Simulation summary

K4BeSb2 (R-3m) by DFT-PBEsol -> shear modulus (Hill average) 5.47 GPa, Young's modulus (Hill average) 14.55 GPa, elastic constant C11 24.98 GPa, elastic constant C12 8.80 GPa, elastic constant C13 5.89 GPa